Computed values

Compound, Symmetry, System, Theory, Remark, Defect formation energy at mid-gap [eV], Most stable charge state with the Fermi level at midgap [e]
hafnon (HfSiO₄), -, "Si-site Cu, atoms exchanged with reservoirs of the pure elements", r2SCAN with HSE06 band edges, not checked against measurements, 8.08, -2
AlGa₃P₄, P4̄3m, "P-site Te, ordered alloy, chemical potentials referenced to the elemental phases", r2SCAN with HSE06 band edges, not checked against measurements, 0.88, 1